Calculated properties

iron germanide (Fe$_5$Ge$_2$) (No. 166) by r2SCAN meta-GGA → shear modulus 60 GPa, elastic modulus (E) 158 GPa
antiperovskite InLa$_3$N(100) slab (No. 221) by r2SCAN meta-GGA → E$_{surf}$ 0.88 J m⁻²
yttrium germanide (Y$_5$Ge$_3$) (No. 193), (0001) slab by r2SCAN meta-GGA (remark: on (0001), next to Y) → r2SCAN energy of H$_2$ fragments coadsorbed on neighboring sites -2.32 eV
Pr3Ni13B2 (P6/mmm) by r2SCAN meta-GGA → volumetric mass density 8.48 g cm⁻³, E$_{compound}$ − E$_{competing}$ phases 3 meV/atom, electronic DOS g(E$_F$) 0.52 per eV per atom
Pd-Al compound Pd$_2$Al (No. 65) by r2SCAN meta-GGA → incompressibility 176 GPa
orthorhombic barium disilicide by G0W0@r²SCAN (with r²SCAN's spin-orbit coupling added) → computed direct bandgap E$_g$,dir (G0W0 with SOC) 1.57 eV, smallest vertical gap minus band gap by single-shot GW including spin-orbit effects 0.13 eV
Ge$_3$TeSe$_2$ (No. 12) by derived from HSE06, and from the study of doping limits (r²SCAN+rVV10, against HSE06's band edges) → energy difference between the n-type and p-type doping limits 1.31 eV
Cu$_{20}$O$_{40}$As$_7$P (No. 1) by r²SCAN+U → volumetric mass density 5.24 g cm⁻³, E$_{compound}$ − E$_{competing}$ phases 11 meV/atom
copper zirconium sulfide (Cu$_4$ZrS$_4$) (No. 121) by r²SCAN+rVV10 → atomic volume 18.1 Å³ per atom
hafnium iron germanide (Hf$_4$Fe$_4$Ge$_7$) (No. 139) by r2SCAN meta-GGA → largest site-resolved magnetic moment 2.24 Bohr magnetons, magnetisation μ$_{0M}$ 0.00 T, Fermi-level spin polarization magnitude 0.00 %, magnetic energy difference ΔE = E$_{other}$ − E$_{FM}$ (lowest-energy other order) -53 meV per magnetic atom
CuHoTeS(11$\bar{2}$0) slab (No. 156) by HSE06, with the vacuum from r²SCAN+rVV10 (remark: 4f levels left out) → HSE06 ionisation potential (IP) for the lowest-energy facet 4.65 eV, electron affinity χ calculated with HSE06 3.03 eV
Ba-Ir compound BaIr$_2$ (No. 191) by r2SCAN meta-GGA → spin polarization of the current (negative for minority spin) 0.00 %
HfRhCu2 (I4/mmm) by r2SCAN meta-GGA → shear modulus 61 GPa, elastic modulus (E) 164 GPa
Sc-Mn-Pt compound ScMnPt$_2$ (No. 123) by r2SCAN meta-GGA → largest site-resolved magnetic moment 4.01 Bohr magnetons, magnetisation μ$_{0M}$ 0.00 T, Fermi-level spin polarization magnitude 0.00 %, magnetic energy difference ΔE = E$_{other}$ − E$_{FM}$ (lowest-energy other order) -91 meV per magnetic atom
copper aluminum silicide (Cu$_8$AlSi$_2$) (No. 71), (110) slab by r2SCAN meta-GGA → electron work function 4.48 eV
manganese tungsten oxide (Mn$_3$WO$_6$) (No. 148) by r²SCAN+U (on a learned potential's structures, which DFT didn't relax again where its forces were small, with any size correction from that potential's own relaxations) (remark: here with no correction for the supercell's size) → migration energy for vacancy-mediated O diffusion along the most favorable pathway 1.25 eV
MgBa$_2$AsP (No. 36) by DD-r²SCANH with spin-orbit coupling → computed VBM–CBM gap 1.87 eV
Mg2GaSbN4 (Pc) by r2SCAN meta-GGA → incompressibility 142 GPa
manganese iron germanide (Mn$_2$Fe$_3$Ge) (No. 194) by r2SCAN meta-GGA → volumetric mass density 7.32 g cm⁻³, E$_{compound}$ − E$_{competing}$ phases 77 meV/atom, atomisation energy per atom 4.08 eV per atom, electronic DOS g(E$_F$) 0.51 per eV per atom
zirconium tantalum nitride (ZrTa$_2$N) (No. 129), (110) slab by r2SCAN meta-GGA → E$_{surf}$ 2.22 J m⁻²
magnesium vanadium oxide (MgV$_2$O$_5$) (No. 59) by r²SCAN+U → net spin moment 0.00 μB per atom
ordered Sc$_{0.125}$Ga$_{0.875}$N (No. 8), $\mathrm{Ca_{i}}$ center by a hydrogen-like model (on r²SCAN's band mass) (remark: a hydrogen-like estimate) → depth of the donor charge transition level from the CBM 0.03 eV, depth of the defect's deepest level from the nearer band edge 0.11 eV
MoCaSrBaO$_6$ (No. 216) by HSE06 hybrid DFT → computed smallest direct gap 3.51 eV
AuCu3-type Pd$_3$La(221) slab by r2SCAN meta-GGA → electron work function 3.46 eV